AM05 run on rhombohedral Rh2Cu2Zn3 (space group R-3m, #166) (remark: doubtful: it includes the strain energy of another functional's geometry) finished: formation enthalpy = -0.2 eV/atom
HSE06+D3(BJ) run on Bi3SbSTe5 (space group Cm), neutral Te vacancy (site 3 of 5), 30-atom cell, from the pure elements (remark: doubtful: it includes the strain energy of another functional's geometry) finished: E_f = 2.3 eV
WC run on monoclinic ScTaO4 (space group P21, #4), nitrogen replacing oxygen (N(O)) (site 4 of 4), 12.5% N-doped finished: total spin magnetic moment of the cell = 1 μB, largest local spin magnetic moment μ_spin = 0.250 μB
HSE06 run on monoclinic Pd3Au2AgSn6 (space group C2/m, #12), gallium replacing tin (Ga(Sn)) (next to 2 Ag, 1 Au and 3 Pd), 1/18 substitution finished: average DOS within approximately ±0.4 eV of the Fermi level = 0.283 states/eV per atom
TASK run on rhombohedral GaAl6P4As3 (space group R3m, #160), neutral hydrogen interstitial (H(i)), 42-atom host supercell (remark: doubtful) finished: calculated width of the largest electronic gap close to E_F = 1.479 eV
HSE06+D3(BJ) run on CuC2N3 (space group Cmcm), Fe substituting for Cu, 1 in 6 finished: calculated energy gap between occupied and unoccupied states = 1.301 eV
HISS run on tetragonal BaRhIrSn2 (space group P4/nmm, #129), neutral iridium-on-rhodium antisite (Ir(Rh)), 30-atom host supercell finished: average DOS within approximately ±0.4 eV of the Fermi level = 0.474 states/eV per atom
PBEsol run on Ba2Sn2S3O3 (space group Fmmm) (remark: doubtful) finished: average DOS within approximately ±0.4 eV of the Fermi level = 0.292 states/eV per atom